r2SCAN meta-GGA predicts that Ni3Cu2 [C2/m] (remark: the magnetic order is undecided) has a largest atomic moment of 0.79 μB, a magnetisation of 0.00 T, a size of the spin polarisation at Fermi level of 0.00 % and a lead of parallel spins over the best other order of -2 meV per magnetic atom.

r2SCAN meta-GGA gives CsKSn2O3 [R-3m, rhombohedral] a volume of 24.5 Å³ per atom.

HSE06+D3 predicts that SrHfSe3 [Pnma, orthorhombic] has a volume of 24.3 Å³ per atom.

r2SCAN meta-GGA gives K2HfZr3N6 [Amm2, orthorhombic] a formation energy of -1.56 eV per atom.

r2SCAN meta-GGA gives LuScC [R3] a density of 6.86 g/cm³, an energy above competing phases of 48 meV/atom, a cohesive energy of 5.81 eV/atom and a states at Fermi level of 0.34 per eV per atom.

HSE06+D3 gives Ag2CdSiSe3S [Cm, monoclinic] a formation energy of -0.44 eV per atom.

r2SCAN meta-GGA predicts that the (11-20) Be4Se3S surface [P63mc, hexagonal] has a surface energy of 0.52 J/m².

r2SCAN meta-GGA predicts that GeIrSe [P21/c, monoclinic] has a shear modulus of 95 GPa and a Young's modulus of 234 GPa.